First-principles data

compound	space group	case	theory	lowest q = 0 optical phonon frequency ν_opt (minus sign if imaginary) [cm^-1]
RuSe2 (ruthenium selenide)	C2/m, monoclinic	+2.4% [001]/[010] shear strain	rVV10	96.98
WCu2 intermetallic	P6/mmm, hexagonal	at the lattice parameters of TiCu2	DFT (LDA)	72.28
CaRh2ZnSi	I4mm	at 5 GPa	PET-MAD-S 1.6 (machine-learned potential)	137.0
MgHf2Au3	P4/mmm	at 7.5 GPa	DFT-r2SCAN	59.44
Nb2CdC (niobium cadmium carbide)	P6_3/mmc, hexagonal	-	DFT-HSE06	61.55
Br1 Te1 Y1	Pmmn, orthorhombic	(001) plane strained biaxially by +2%	PET-MAD-S 1.6+D3(BJ) (machine-learned potential)	46.21
CsAuSe3	C2/c	+1.2% shear strain between [001] and [010]	DFT-PBEsol	22.42
Cd2 Hg2 S3 Se1	C2, monoclinic	-	DFT-HSE06	32.81
2H-WSe2	P6_3/mmc, hexagonal	-	HSE06+D3	20.75
Sr2Ir2AlSi (strontium iridium aluminum silicide)	P4mm, tetragonal	(001) plane strained biaxially by -3%	DFT-r2SCAN	97.63
TiTe2	P63mc	-	r²SCAN+D3(BJ)	21.32
SrLiAs	P63/mmc	-	DFT-HSE06	91.16
WC-type ZrS	P-6m2	+1% biaxial strain in the (10-10) plane	DFT (LDA)	310.2
Sn3Si7	I-4m2	-1.5% uniaxial strain along [110]	DFT-r2SCAN	37.42
Ir4PdPt3 intermetallic	I4/mmm, tetragonal	at the lattice parameters of Co4PdPt3	PET-OMat-S (machine-learned potential)	105.2
Zr3CuAl3Ge2	P-62m	-	PET-MAD-S 1.6 (machine-learned potential)	106.9